First-principles data

compound & space group & system & theory & result \\
\hline
Mn2FeGa & Fm-3m & (110) surface, 8.2 Å film & LDA & E_vac − EF 4.47 eV \\
AuNa2RbO2 & Pnnm & (100)-oriented surface, film thickness 11.2 Å & r2SCAN+SOC & EA 1.66 eV \\